{"compound": "La8Ge5Sn", "space_group": "I-4", "method": "DFT (r2SCAN)", "density of states within about 0.4 eV of the Fermi level [states/eV per atom]": 0.410}
{"compound": "BaMg6Zn4", "space_group": "P-6m2", "system": "neutral Mg-on-Zn antisite (8-fold site), 33-atom cell, from the pure elements", "method": "hybrid DFT (HSE06)", "remark": "doubtful: it includes the strain energy of another functional's geometry", "formation energy [eV]": 0.5}
{"compound": "double perovskite La2NiTiO6", "method": "DFT (PBEsol)", "volume [Å³ per atom]": 12}
{"compound": "tricopper silicide", "space_group": "Pm-3m, No. 221", "method": "hybrid DFT (HSE06)", "density of states within about 0.2 eV of the Fermi level [states/eV per atom]": 0.211, "mean Fermi velocity [10⁵ m/s]": 13.13}
{"compound": "BaSi2TeO8", "space_group": "C2/m, No. 12", "system": "Al_Si, 1 in 6", "method": "r2SCAN+D3(BJ)", "remark": "doubtful", "calculated widest gap near the Fermi level [eV]": 2.635}
{"compound": "CsGaBiH", "space_group": "P3m1, No. 156", "method": "DFT (PBEsol)", "volume [Å³ per atom]": 29}
{"compound": "cubic perovskite BaNbO3", "system": "Rh_Nb, 1 in 7", "method": "DFT (PBEsol)", "density of states within about 0.4 eV of the Fermi level [states/eV per atom]": 0.304}
{"compound": "Sr2GeN2(110) surface", "space_group": "Cmce, No. 64", "system": "9.7 Å film", "method": "N12-SX", "calculated band gap [eV]": 1.1}